First-principles data

- MoCpN(CO)2 adsorbed on Mo(110): rev-vdW-DF2 shortest bond between an Mo atom of the adsorbate and an Mo atom of the surface 2.83 angstrom, shortest interfacial C–Mo bond, adsorbate C to surface Mo 2.19 angstrom, shortest interfacial O–Mo bond, adsorbate O to surface Mo 2.13 angstrom, shortest interfacial N–Mo bond, adsorbate N to surface Mo 1.98 angstrom, longest Mo–C bond in the adsorbed species 2.36 angstrom, max. C-C bond length (adsorbate) 1.43 angstrom